Calculated properties

otherwise H-covered Si(110), reaction SnH4(g) → SnH3* + H* (dissociative adsorption) at two top atoms that face each other across a trough (bare Si and bare Si), 1.25 nm² cell | RPBE//r²SCAN+rVV10 (remark: not checked against measurements) | adsorption energy before reaction, E(adsorbed) − E(separated) 0.14 eV | overall reaction energy, from the separated reactants to the product -2.11 eV
amorphous SiO2 with 4.1 OH per nm², reaction O-H* + SiI4 → O-SiI3* + HI (first ligand exchange), 1.45 nm² cell | r²SCAN+rVV10 (remark: not checked against measurements; one patch of a glass that a learned potential made) | E(pre-reaction complex) − E(surface) − E(gas-phase reactant) -0.79 eV | final-state energy with the by-product desorbed, referenced to the isolated reactants -0.50 eV | ΔE_rxn (separated reactants → separated products, best site found) -0.79 eV | net energy change for adsorption plus surface reaction, starting from separated reactants and excluding product desorption -0.78 eV | E_des of the gas-phase product 0.28 eV
otherwise clean InAs(110), reaction AsH3(g) + CH3* → AsH2* + CH4(g) (exchange with a surface group; the molecule's H atom bonds to the surface group's C atom, and the rest of the molecule stays on the surface) at a surface In atom, a neighbouring As bears H, 1.57 nm² cell | RPBE//r²SCAN+rVV10 (remark: not checked against measurements) | adsorption energy before reaction, E(adsorbed) − E(separated) -0.03 eV | energy change on going from the separated reactants to the separated products -1.04 eV | E_rxn with the gaseous product still adsorbed, relative to the separated reactants -0.89 eV | desorption energy of the gas-phase product -0.15 eV
bare Cu(111) surface, reaction Si2H6 → SiH3* + SiH3* (dissociative adsorption), 0.88 nm² cell | RPBE//r²SCAN+rVV10 (remark: not checked against measurements) | adsorption energy before reaction, E(adsorbed) − E(separated) 0.30 eV | overall reaction energy, from the separated reactants to the product 0.51 eV | best-site reaction energy, separated reactants to product (best of the sites found) -0.10 eV
Ge(110), with one H on each top Ge atom, etch step (*Ge)(*GeH)2GeH + N2O(g) → (*Ge)(*GeH)GeH-O-*GeH + N2(g) (N2O inserting O into the Ge-Ge chain bond), 1.36 nm² cell | HSE06-D3(BJ)//r²SCAN+rVV10 (remark: not checked against measurements) | E_ads = E(surface + reactant) − E(surface) − E(reactant) -0.14 eV | ΣE(isolated products) − ΣE(isolated reactants) -2.32 eV
surface-chlorinated α-Al2O3(0001) with terminal Cl and bridging OH coverages of 5.1 and 5.1 nm⁻², respectively, etch step *AlCl + HF(g) → *AlCl-F + H (on 1 O) (HF splitting its H-F bond), 1.37 nm² cell | rev-vdW-DF2//r²SCAN+rVV10 (remark: not checked against measurements) | E_ads = E(surface + reactant) − E(surface) − E(reactant) -0.46 eV | energy of the product state with respect to the non-interacting reactants -0.41 eV | reaction energy of the same dissociation, from separated reactants to the lowest product found (bonding may differ from the equation) -0.66 eV
β-Si3N4(10-10) with surface group densities of 4.5 nm⁻² for NH2 and 4.5 nm⁻² for NH, etch step (*N)3Si(NH2) + HF(g) → (*N)2SiF(NH2) + *NH (HF breaking the Si-N back bond), 1.32 nm² cell | RPBE//r²SCAN+rVV10 (remark: not checked against measurements) | E_ads = E(surface + reactant) − E(surface) − E(reactant) -0.50 eV | energy of the product state with respect to the non-interacting reactants -0.17 eV | energy change on forming the product from the separated reactants at the most favourable site identified -0.45 eV
non-crystalline HfOF2, ligand transfer F* + Sn(acac)2 → acac* + SnF(acac), which hands acac to a top Hf atom (originally bonded to 6 F), 1.39 nm² cell | HSE06-D3(BJ)//r²SCAN+rVV10 (remark: not checked against measurements; one site of one small amorphous model) | E_ads of the reactant prior to reaction (more negative = stronger binding) -1.31 eV | energy change of reaction, separated reactants to products after desorption -0.88 eV | energy change from the separated reactants to the products as adsorbed, desorption not included -1.74 eV | desorption energy of the volatile product 0.85 eV
Si0.5Ge0.5(100)-(2×1):H (one H per dimer atom), etch step H2O2(g) → H2O (near the surface, with no covalent bond to it) + O (on a further Ge and its neighbour Si), with the surface's Ge-Si parted (the first reaction of H2O2 near the Si-Si back bond of (*GeH)(*Si)2SiH), near the site: one Si that starts bonded to Si at 2.35, Ge at 2.38, Ge at 2.40 and Ge at 2.41 Å, 1.22 nm² cell | RPBE//r²SCAN+rVV10 (remark: not checked against measurements; one random arrangement of the alloy) | E_ads = E(surface + reactant) − E(surface) − E(reactant) 0.11 eV | energy of the product state with respect to the non-interacting reactants -1.90 eV
bare bixbyite Y2O3(111), ligand transfer O* + SO2Cl2 → O-SO2Cl* + Cl*, which hands Cl to a top Y atom (originally bonded to 5 O), 1.94 nm² cell | rev-vdW-DF2//r²SCAN+rVV10 (remark: not checked against measurements) | E_ads of the reactant prior to reaction (more negative = stronger binding) -0.88 eV | reaction energy ΔE_r from the isolated reactants to the product -1.90 eV
bare Co(0001) surface, reaction GaMe3 → GaMe2* + Me* (dissociative adsorption), 0.84 nm² cell | rev-vdW-DF2//r²SCAN+rVV10 (remark: not checked against measurements) | adsorption energy before reaction, E(adsorbed) − E(separated) -0.93 eV | overall reaction energy, from the separated reactants to the product -1.75 eV | best-site reaction energy, separated reactants to product (best of the sites found) -1.79 eV
amorphous Ta2O5 with 4.7 OH per nm², reaction O-Ti(OiPr)3* + H2O → O-Ti(OH)(OiPr)2* + iPrOH (co-reactant's ligand exchange; following O-H* + Ti(OiPr)4 → O-Ti(OiPr)3* + iPrOH; the grafted Ti is bonded to two O and one OH of the surface), 1.27 nm² cell | RPBE//r²SCAN+rVV10 (remark: not checked against measurements; one patch of a glass that a learned potential made) | adsorption energy before reaction, E(adsorbed) − E(separated) -0.18 eV | energy change on going from the separated reactants to the separated products 0.00 eV | reaction energy ΔE, separated reactants → separated products, at the most favorable site found -0.40 eV | E_rxn with the gaseous product still adsorbed, relative to the separated reactants 0.16 eV | desorption energy of the gas-phase product -0.16 eV
(100) surface of HfF4, ligand transfer F* + SiCl4 → Cl* + SiFCl3, which hands Cl to a top Hf atom (originally bonded to 6 F; already with 1 Cl in place of as many F), 1.52 nm² cell | ωB97M-V//r²SCAN+rVV10 (remark: not checked against measurements) | E_ads of the reactant prior to reaction (more negative = stronger binding) -0.62 eV | energy change of reaction, separated reactants to products after desorption -0.05 eV | energy change from the separated reactants to the products as adsorbed, desorption not included -0.57 eV | desorption energy of the volatile product 0.52 eV
H-covered InN(000-1) surface, reaction AlCH3(g) + H* → AlH(CH3)* (insertion in a surface bond) at a surface N atom, H on three top atoms in four, 1.30 nm² cell | RPBE//r²SCAN+rVV10 (remark: not checked against measurements) | adsorption energy before reaction, E(adsorbed) − E(separated) -2.19 eV | overall reaction energy, from the separated reactants to the product -1.99 eV
bare GaAs(110), reaction N2H4 → NHNH2* + H* (dissociative adsorption), 1.35 nm² cell | rev-vdW-DF2//r²SCAN+rVV10 (remark: not checked against measurements) | adsorption energy before reaction, E(adsorbed) − E(separated) -1.23 eV | overall reaction energy, from the separated reactants to the product -0.34 eV
fluorinated TiO2 anatase (101), 5.2 terminal and 5.2 bridging F atoms per nm², etch step *TiF + HCl(g) → *TiF-Cl + H (on 1 O), where Cl is shared with Ti (HCl splitting its H-Cl bond), at a site with one Ti that starts bonded to O at 1.86, O at 1.93, O at 1.93, O at 1.96, O at 2.00 and F at 1.98 Å, 1.16 nm² cell | RPBE//r²SCAN+rVV10 (remark: not checked against measurements) | E_ads = E(surface + reactant) − E(surface) − E(reactant) 0.08 eV | energy of the product state with respect to the non-interacting reactants 2.05 eV
clean AlSb (110) facet, reaction AsH3(g) → AsH2* + H* (dissociative adsorption; AsH2 goes to the Al atom and H to the Sb atom) at two bonded surface atoms (bare Al and bare Sb), 1.61 nm² cell | rev-vdW-DF2//r²SCAN+rVV10 (remark: not checked against measurements) | adsorption energy before reaction, E(adsorbed) − E(separated) -0.64 eV | overall reaction energy, from the separated reactants to the product -0.30 eV | best-site reaction energy, separated reactants to product (best of the sites found) -0.71 eV